We ran DFT-PBEsol on a single adsorbed iridium atom on (111)-oriented silver strained 1.5% in biaxial tension (remark: not checked against measurements; functionals disagree on its spin) and found that its hopping diffusion barrier E_hop along the lowest-barrier direction is 0.064 eV.

When an O atom (bonded to 3 Zr at 2.09 to 2.11 Å; 2.8 Å from the defect's centre; 4.7 Å into the monoclinic ZrO2(010) from the electrode's outer plane) at interstitial O (4.3 Å into the monoclinic ZrO2(010) from the electrode's outer plane) in a stack of monoclinic ZrO2(010) slab contacted on both sides by TiN(001), with a surplus of 5.5 O atoms nm⁻² is calculated with DFT-r2SCAN (remark: one small model of the interface; includes a wider rearrangement of the stack), the Bader atomic charge Q_B(O) in the electronic ground state is -1.32 e and the number of electrons gained by the core-ionized atom in bands within ~1 eV of E_F is 0.00.

We ran r2SCAN+rVV10 on ClF3 adsorbate on a substrate-free WS2 monolayer (intact molecule, surface coverage 0.72 nm^-2) and found that its nearest nonbonded approach of adsorbate Cl to surface S is 2.83 Å and its largest Δr(Cl–F) upon adsorption is 0.029 Å.

When Ti diffusion along the Σ11 (113)[1-10] symmetric tilt grain boundary in fcc Rh is calculated with RPBE (remark: the same calculation in r2SCAN missed its lab check), the segregation energy relative to the most stable site in bulk Rh (negative = favourable) is -0.04 eV.

When substitutional Mo on the Ti site in rutile TiO2 (spin-polarized, total moment 2 μB at charge state 0 and 3 μB at charge state -1, not the lowest-energy structure but a metastable one at charge state 0) is calculated with DFT-HSE06 (remark: depends on the cell's size; such energies were too low in their lab check), the vertical electron photoionization energy of the defect in charge state -1 is 1.40 eV.

We ran DFT-r2SCAN on an α-In2Se3-type monolayer of GaInTe3 (Te-Ga-Te-In-Te from the bottom) (relaxed from a polar start, fourfold metal below and sixfold above) (remark: not checked against measurements) and found that its valence band edge referenced to the upper vacuum level is -5.629 eV and its E_CBM − E_vac (top side) is -5.165 eV.

We ran HSE06 (partly with r2SCAN force constants) + T-matrix and Boltzmann transport on S on O's site in alpha-Al2O3 (R-3c) (charge +4, S relaxed off the site, like an interstitial beside a vacancy, no free-carrier scattering, 1e20 defects/cm³, averaged over directions) (remark: the same calculation in r2SCAN missed its lab check on dopants that give free carriers) and found that its LTC at room temperature with the defect modelled solely by its mass difference ΔM is 36.3 W/m-K.

We ran rev-vdW-DF2 on Si3H8 adsorbed on Si-terminated Mo3Si(110) precovered with 3.0 CO per nm² (1.35 nm² cell) (remark: it may split as it lands) and found that its nearest surface Mo distance from adsorbate Si is 2.66 Å, its nearest surface Mo distance from adsorbate H is 1.79 Å, its shortest bond between an Si atom of the adsorbate and an Si atom of the surface is 2.73 Å, its d_max(Si-H) within the adsorbate is 1.72 Å and its largest Si-Si bond length inside the adsorbate is 2.38 Å.

When Al-substituted ZnO in the rocksalt structure (cation-site occupancy: 8.33% Al, 4.17% compensating vacancies) (fully relaxed, single Zn42Al4O48 SQS) is calculated with r2SCAN+rVV10, the V per cation is 18.91 Å^3.

We ran DFT-r2SCAN on Be diffusion by exchange with a vacancy in TiSi (Pnma) (Si-site substitution plus Si vacancy, b < c < a cell convention, element-rich limits at the elemental phases or spontaneous vacancy onset, ignoring other compounds) (remark: this method missed its lab check; diffusion in real samples may be far faster) and found that its diffusion activation energy at the equilibrium vacancy concentration under Ti-rich conditions is 4.11 eV and its diffusion activation energy at the equilibrium vacancy concentration under Si-rich conditions is 5.72 eV.

When a Cl atom (bonded to Hf, and to Hf of the surface) of intact adsorbed HfCp2Cl2 on HfO2(-111) (monoclinic, hydroxylated, 2.3 terminal OH nm⁻² + 2.3 bridging OH nm⁻²) (θ = 0.76 nm⁻²) is calculated with HSE06 ΔSCF on r2SCAN+rVV10 geometries (remark: not checked against measurements), the core-level Cl 2p3/2 binding-energy shift (relative to Cl bonded to Hf in gaseous HfCp2Cl2) is -0.75 eV.

When the reaction Ir(CH2CH)* → Ir* + CH2CH* on Ir(100) is calculated with RPBE//rev-vdW-DF2 (remark: this method puts whole depositions too far uphill), the reaction energy E_rxn, non-interacting separate adsorbates is -0.01 eV.

When the reaction RuCp2* → Ru(cyclo[CCHCHCHCH])(Cp)* + H* on Ru(10-15) precovered with 8.9 O per nm² (1.69 nm² of surface per periodic cell) is calculated with harmonic transition-state theory on rev-vdW-DF2 (remark: this method missed its lab check on clean surfaces' barriers; the layer rearranges into a higher form than its reference, and a lower one may exist; an adsorbate's ring lies on the surface, and has nearly left its metal; the layer has a lower arrangement that the search missed; the search may have missed a lower arrangement of the layer; may be too fast, as any rise to the separated fragments isn't counted), the lg(k_fwd/s⁻¹) at 200 °C is 6.4, the lg(k_fwd/s⁻¹) at 300 °C is 7.8 and the lg(k_fwd/s⁻¹) at 400 °C is 8.7.

We ran binary-encounter-Bethe (BEB) theory on G0W0 levels//ωB97X-D3(BJ) on gaseous TeCl(NCO) (name: chloro(isocyanato)tellurium) (remark: not checked against measurements) and found that its total electron ionization cross section at 70 eV is 12.7 Å², its total electron ionization cross section at 100 eV is 12.3 Å², its total electron ionization cross section at 200 eV is 9.70 Å², its total electron ionization cross section at 500 eV is 5.66 Å² and its total electron ionization cross section at 1000 eV is 3.43 Å².

When an O atom (neighbours Ga at 1.85 Å (which has 3 O), Zn at 1.90 Å (4 O), In at 2.05 Å (5 O); 3.2 Å from the defect) at an O vacancy holding one H (charge 0; as H on metal; the missing O was bonded to 2 Ga and 1 Zn; nearest metals Zn at 1.7 Å, Ga at 1.9 Å, Ga at 1.9 Å, Ga at 3.1 Å and Zn at 3.3 Å) in amorphous multicomponent oxide with In, Ga and Zn cations in a mole ratio of 1:2:1 is calculated with DFT-r2SCAN (remark: a learned potential made the glass; it may ionize in a larger cell; this form is never the stable one in HSE06), the s contribution to the local spin moment in the PAW sphere is 0.010 electrons and the atomic p spin population (PAW sphere) is 0.051 electrons.

We ran binary-encounter-Bethe (BEB) theory on G0W0 levels//ωB97X-D3(BJ) on gaseous FeI3 (name: iron triiodide) (remark: not checked against measurements) and found that its total electron ionization cross section at 10 eV is 0.134 Å², its total electron ionization cross section at 12 eV is 2.14 Å², its total electron ionization cross section at 15 eV is 5.84 Å², its total electron ionization cross section at 20 eV is 10.6 Å², its total electron ionization cross section at 30 eV is 16.1 Å² and its total electron ionization cross section at 50 eV is 19.3 Å².

We ran r2SCAN on r2SCAN+rVV10 geometries on a C atom (bonded to N and 3 C; C-N 1.49 Å, C-C 1.53 to 1.54 Å) of intact adsorbed W(NtBu)2(NMe2)2 on bare C54-TiSi2(001) (coverage 0.64 per nm²) (remark: the thin slab distorts; the surface is metastable, as it has a lower form; partly dissociated, with a bond stretched by over 18%; a bond of the surface opens) and found that its Bader effective charge of carbon in the ground state is 0.40 e, its Bader charge of C with the core hole (hole charge included) is -0.67 e and its Bader electrons gained by the adsorbate upon core-hole creation (overestimates the charge transfer) is 0.64.

When a bilayer of WSSe (S-W-Se from the bottom) on WSSe (Se-W-S from the bottom) sliding from AbA BcB to AbA CaC stacking (under a vertical pressure of 8 GPa, sites lettered from the bottom, anions in capitals) is calculated with rev-vdW-DF2 (remark: not checked against measurements; sensitive to the choice of valence shells), the sliding barrier ΔE is 61.43 meV per unit cell, the energy barrier per unit area for interlayer sliding is 6.784 meV/Å^2 and the max. interlayer shear stress is 1814 MPa.

When the band of the O-H stretch of hydrogen-bonded OH bonded to Si (the higher in wavenumber of 2 such; one mode per cell) at the reacting site after the step Al-O-H* + Hf(NMe2)4 → Al-O-Hf(NMe2)3* + HNMe2 (earlier: AlMe3 monomer binds at O-H and loses Me as CH4, then H2O replaces the grafted group's Me with OH, releasing CH4 (twice)) on α-cristobalite SiO2(101) with 4.9 single silanols per nm² (1.6 nm² cell) is calculated with r2SCAN+rVV10 (remark: such values missed their lab check in r2SCAN+rVV10; the product may have lower forms), the harmonic frequency ω is 3160 cm^-1 and the harmonic frequency with H replaced by D is 2309 cm^-1.

When an ordered monolayer of the alcohol C10H5F17O (R-OH → RO* + ½ H2, R = 1H,1H,2H,2H-perfluorodecyl) on bare Mo(110) surface is calculated with r2SCAN+rVV10 on rev-vdW-DF2 geometries (remark: not checked against measurements; a small difference, which magnifies errors), the grafting energy per additional molecule between grafting densities of 2.38 and 2.86 nm⁻² (negative = favourable) is -3.0 eV and the grafting energy per additional molecule between grafting densities of 2.86 and 3.58 nm⁻² (negative = favourable) is -2.7 eV.

We ran r2SCAN+rVV10 on In-doped wurtzite GaN with In on 8.33% of cation sites ((0001) film, +3% biaxial strain, Ga44In4N48 SQS cell, homogeneous polarization switching via the h-BN-like structure) and found that its average relative displacement of anions and cations on polarization reversal is 1.187 Å and its average effective charge carried by an anion during switching is -3.07 e.

We ran ωB97M-V/SMD//B3LYP-D4 with 12 explicit outer waters plus a DLPNO-CCSD(T) correction found without them on the redox couple [SnCl2(OH)2(H2O)2] + 2 H⁺ + 2 e⁻ ⇌ [SnCl2(H2O)] + 3 H2O (aq) (remark: the method's mean absolute error on like measurements is 0.08 V) and found that its E°_red (vs. SHE) is 0.18 V.

We ran DFT-r2SCAN on an In atom (neighbours O at 2.08, 2.13, 2.17, 2.19, 2.42 and 2.44 Å; nearest metal In at 3.27 Å; 2.18 Å from the defect) at an O vacancy (charge +2; the missing O was bonded to 4 In; nearest metals In at 2.1 Å, In at 2.2 Å, In at 2.4 Å, In at 2.6 Å and In at 3.5 Å) in amorphous ternary oxide containing indium and gallium in a mole ratio of 3 to 1 (remark: not checked against measurements; a learned potential made the glass; the structure isn't a minimum in HSE06; without the cell's charged background, about 0.2 eV higher per unit of positive charge; with the core hole its sign may differ) and found that its initial-state In 1s core-level shift (CLS) from the mean In binding energy in the defect-free film is 0.39 eV and its In 1s BE shift (initial state only, same atom, defective minus pristine) is 0.30 eV.

We ran RPBE on the (0001) twin boundary in WC-type TaN (uniaxial tension normal to the boundary at 0 K, in-plane lattice fixed, 16-site bicrystal, narrowest width 2.9 Å, boundary spacing 11 Å) (remark: not checked against measurements) and found that its relative change in ideal tensile strength versus bulk loaded along the same direction in the primitive cell is -26.3 %.